Simulation summary

Calculations on the (F_O + V_O) complex in hafnon (hafnium silicate) (charge -2, spin 1/2, about Cs symmetry, nucleus: Si with 4 O at 1.64 to 1.70 Å, 2.74 Å from the atom with the most spin) with HSE06 yield a net unpaired spin inside the atomic Voronoi polyhedron of -0.010 electrons, a net s-electron spin within the atom's projector augmented-wave sphere of -0.001 electrons, a local p-channel spin population (PAW-sphere projection) of -0.003 electrons and a d contribution to the site's PAW-sphere spin magnetisation of -0.002 electrons.
With DD-PBE0 on HSE06 geometries, we obtain for the (Si_Al + V_Al) complex in sapphire (alumina) (charge -1, spin 1/2, about C1 symmetry, nucleus: Si with 6 O at 1.75 to 1.88 Å, part of the defect, 7.92 Å from the atom with the most spin) a net unpaired spin inside the atomic Voronoi polyhedron of 0.000 electrons.
Calculations on a Pt_Si center in beta-silicon carbide (3C polytype, charge +1, spin 1/2, about C1 symmetry, nucleus: Si with 4 C at 1.88 to 1.90 Å, 3.15 Å from the atom with the most spin) with r2SCAN on HSE06 geometries yield a net unpaired spin inside the atomic Voronoi polyhedron of 0.015 electrons.
Calculations on the (In_Hf + Cuᵢ) complex in monoclinic hafnium oxide (charge -1, spin 1/2, about C1 symmetry, nucleus: Hf with 7 O at 2.08 to 2.30 Å and 1 Cu at 2.58 Å, 2.58 Å from the atom with the most spin) with r2SCAN on HSE06 geometries (remark: this charge is never the stable one) yield a net unpaired spin inside the atomic Voronoi polyhedron of 0.160 electrons.
With r2SCAN on HSE06 geometries, we obtain for the (Be_Ga + V_As) complex in zinc-blende gallium arsenide (F4̄3m, cubic) (charge +1, spin 1/2, about Cs symmetry, nucleus: Ga with 4 As at 2.45 to 2.48 Å, 4.04 Å from the atom with the most spin, mean of 2 alike) (remark: this charge is never the stable one) a net unpaired spin inside the atomic Voronoi polyhedron of 0.017 electrons.
With HSE06, we obtain for Au on Si's site next to S on Si's site in diamond cubic Si (Fd-3m) (charge +1, spin 1, about C3v symmetry, nucleus: Si with 4 Si at 2.35 to 2.36 Å, 5.9 Å from the atom with the most spin, mean of 3 alike) (remark: the ground state is unsure) a net unpaired spin inside the atomic Voronoi polyhedron of 0.019 electrons, a net s-electron spin within the atom's projector augmented-wave sphere of 0.001 electrons and a local p-channel spin population (PAW-sphere projection) of 0.008 electrons.
Calculations on the (Ta_Hf + V_O) complex in HfZrO₄ (HZO) (Pc, monoclinic) (polar orthorhombic phase, Hf and Zr in alternate (001) planes, charge 0, spin 1/2, on the O site with 2 Hf and 2 Zr at a mean 2.19 Å, about C1 symmetry, nucleus: Hf with 6 O at 2.02 to 2.23 Å, 3.52 Å from the atom with the most spin) with PBEsol on HSE06 geometries yield a net unpaired spin inside the atomic Voronoi polyhedron of 0.027 electrons.
Calculations on a Co_Al center in 2H-aluminum nitride (charge -1, spin 3/2, about C3v symmetry, nucleus: Co with 4 N at 2.02 to 2.03 Å, part of the defect and with the most spin) with DD-PBE0 on HSE06 geometries yield a net unpaired spin inside the atomic Voronoi polyhedron of 2.643 electrons.
Calculations on Au on Sn's site in rutile SnO2 (P42/mnm) (charge 0, spin 1/2, about C2h symmetry, nucleus: Sn with 6 O at 2.05 to 2.07 Å, 5.73 Å from the atom with the most spin, mean of 4 alike) with HSE06 yield a net unpaired spin inside the atomic Voronoi polyhedron of 0.000 electrons.
With r2SCAN on HSE06 geometries, we obtain for the (As_C + Be_C) complex in diamond (carbon) (charge 0, spin 1/2, about C3v symmetry, nucleus: C with 4 C at 1.53 to 1.56 Å, 3.73 Å from the atom with the most spin, mean of 3 alike) a net unpaired spin inside the atomic Voronoi polyhedron of 0.027 electrons.
With r2SCAN on HSE06 geometries, we obtain for the (V_P + Hᵢ) complex in zinc-blende gallium phosphide (F4̄3m, cubic) (charge +1, spin 1/2, about Cs symmetry, nucleus: P with 4 Ga at 2.35 to 2.38 Å, 2.37 Å from the atom with the most spin, mean of 2 alike) (remark: this charge is never the stable one) a net unpaired spin inside the atomic Voronoi polyhedron of 0.030 electrons.